Computed values

An O atom (bonded to 3 In and 1 Zn at 2.05 to 2.34 Å) in amorphous ternary oxide containing indium and zinc in a mole ratio of 5 to 1 (melt-quench model no. 5, without defects) was studied in r2SCAN with semicore states (remark: such values missed their lab check; a learned potential made the glass), where its ¹⁷O quadrupolar coupling constant C_Q equals 3.53 MHz.

Within RPBE, an ordered alloy with Al on 1 of 16 Ge sites in Ge (Fd-3m) (neutral Ge15Al cell of symmetry F-43m, in shear on (111) along [11-2], other stresses relaxed) is found to have a shear stress based on instantaneous area at a shear strain γ of 21% of 4.58 GPa, a shear stress based on instantaneous area at a shear strain γ of 24.5% of 4.84 GPa, a shear stress based on instantaneous area at a shear strain γ of 28% of 4.85 GPa and a shear stress based on instantaneous area at a shear strain γ of 31.5% of 4.73 GPa.

Within PBE0-D3(BJ)//ωB97X-D3(BJ), the abstraction reaction MoO2Br2 + GeH3 → MoO2Br + GeH3Br in the gas phase (remark: the same calculation in ωB97M-V missed its lab check on transition metals' reaction enthalpies) is found to have a H(products) − H(reactants) at 298 K of 3.3 kJ/mol.

Within harmonic transition-state theory on optB88-vdW//rev-vdW-DF2, dissociation of adsorbed SiHCl3 into adsorbed SiHCl2 and adsorbed Cl on Ni-terminated δ-Ni2Si(100), axes ordered b < a < c, at a CO precoverage of 5.7 nm⁻² (surface cell area 1.05 nm²) (remark: the same calculation in rev-vdW-DF2 missed its lab check on clean surfaces' barriers; the layer rearranges into a higher form than its reference, and a lower one may exist; it may split as it lands; the saddle has no imaginary mode on a rigid slab; the barrier may be too low, as DFT didn't follow the whole path) is found to have a 200 °C forward rate constant, log10(k/s⁻¹) of 7.2, a 300 °C forward rate constant, log10(k/s⁻¹) of 8.1 and a 400 °C forward rate constant, log10(k/s⁻¹) of 8.7.